Calculated properties

* SrNiIrAs2 (I-4m2): DFT-r2SCAN bulk modulus 84 GPa
* Au<sub>5</sub>Ag<sub>2</sub>Pt<sub>2</sub> (P-1): DFT-r2SCAN unscreened plasma energy of free electrons 6.33 eV, least unscreened plasma energy over polarisations 5.91 eV, lowest plasmon 22.17 eV, plasmonic quality −ε1/ε2 at 633 nm 0.62, sunlight absorbed by an opaque piece 31 %, daylight through a 10 nm film 30 %
* PtKO<sub>2</sub> (Cmcm): DFT-r2SCAN distance to the next valence band of its spin 0.00 eV
* LaCoAl4 (Pmma): DFT-r2SCAN bulk modulus 90 GPa
* Sc2Ir3Ga (P-3m1): DFT-r2SCAN nearest neighbours (Ir–Ga) 2.67 Å, nearest neighbours (Sc–Ir) 2.67 Å
* NaZn2AlSe4 (I-42m): r²SCAN+rVV10 energy of formation -0.96 eV/atom
* IrTe<sub>6</sub>Cl<sub>3</sub> (R-3c): r²SCAN+rVV10 gap slope with pressure -79.0 meV/GPa, computed gap slope with log volume 1.98 eV, hydrostatic bulk modulus 25.1 GPa
* GaZnZr<sub>4</sub> (P4/mcc): DFT-r2SCAN elastic constant (C11) 160 GPa, elastic constant (C12) 71.4 GPa, elastic constant (C13) 97.9 GPa, elastic constant (C33) 112 GPa, elastic constant (C44) 46.3 GPa, elastic constant (C66) 55.0 GPa
* K3Cd4F12 (Im-3): DFT-r2SCAN unscreened plasma energy of free electrons 1.78 eV, lowest plasmon 1.22 eV, width of clear window above plasmon 5.88 eV, sunlight absorbed by an opaque piece 80 %, daylight through a 10 nm film 99 %, mean interband ε2 from 800 to 2500 nm 0.27
* AlCr<sub>2</sub>W (Imm2): DFT-r2SCAN net moment 0.00 μB/atom
* Y<sub>3</sub>LiSi<sub>2</sub>O<sub>8</sub>F<sub>2</sub> (C2/c): DFT-r2SCAN electrons per atom (filled shells, Y 4d) 1.1, band centre from the valence band top (filled shells, Y 4d) -2.92 eV, electrons per atom (filled shells, Si 3p) 0.9, band centre from the valence band top (filled shells, Si 3p) -3.66 eV, electrons per atom (filled shells, O 2p) 5.1, band centre from the valence band top (filled shells, O 2p) -2.03 eV
* SnPdSe<sub>4</sub> (P2/m): r²SCAN+rVV10 elastic constant (C46) -6.6 GPa
* Sn4Te3Se (P2/c): r²SCAN+rVV10 computed band gap 0.00 eV
* Cu<sub>2</sub>RhY<sub>3</sub> (P4/mmm): DFT-r2SCAN nearest neighbours (Y–Rh) 2.96 Å, nearest neighbours (Y–Cu) 3.00 Å
* AlRuNiTi (F-43m): DFT-r2SCAN shear modulus 89.2 GPa, Young's modulus 232 GPa, Poisson ratio 0.30, density 7.34 g/cm³, hydrostatic bulk modulus 197 GPa, universal anisotropy index 0.59
* ThHfFe2H6 (R-3m): DFT-r2SCAN shear modulus 84.9 GPa, Young's modulus 213 GPa, Poisson ratio 0.26, density 9.66 g/cm³, hydrostatic bulk modulus 144 GPa, universal anisotropy index 0.15
* OsHBrCl6 (P1): r²SCAN+rVV10 net moment 0.00 μB/atom
* Pd<sub>9</sub>Mg<sub>2</sub>Y (P4/mmm): DFT-r2SCAN absorption of a small sphere in water (400 to 700 nm) 15 μm²/μm³, absorption of a small sphere in water (700 to 1350 nm) 7.2 μm²/μm³
* LaYRh4Ge4 (P4/mmm): DFT-r2SCAN energy of formation -0.96 eV/atom
* Rh<sub>2</sub>CoLaB (P4/mmm): DFT-r2SCAN unscreened plasma energy of free electrons 3.50 eV, least unscreened plasma energy over polarisations 3.40 eV, lowest plasmon 13.49 eV, sunlight absorbed by an opaque piece 49 %, daylight through a 10 nm film 18 %, width of hyperbolic range 0.00 eV
* Rb<sub>4</sub>P<sub>21</sub>I (Cmcm): r²SCAN+SOC r2SCAN gap with the coupling 1.39 eV
* CuPd<sub>3</sub>SrB (P6/mmm): DFT-r2SCAN nearest neighbours (Pd–B) 2.18 Å, nearest neighbours (Pd–Cu) 2.67 Å, nearest neighbours (Sr–Pd) 3.14 Å, nearest neighbours (Sr–Cu) 3.21 Å
* ZrCuZn5 (P4/mmm): DFT-r2SCAN elastic constant (C11) 186 GPa, elastic constant (C12) 33.9 GPa, elastic constant (C13) 86.4 GPa, elastic constant (C33) 152 GPa, elastic constant (C44) 78.1 GPa, elastic constant (C66) 39.5 GPa
* C<sub>16</sub>H<sub>11</sub>MnMoO<sub>9</sub>S<sub>2</sub> (P-1): r²SCAN+rVV10 quadrupole coupling size (Mo) 3.98 MHz, highest NQR line (Mo) 1.14 MHz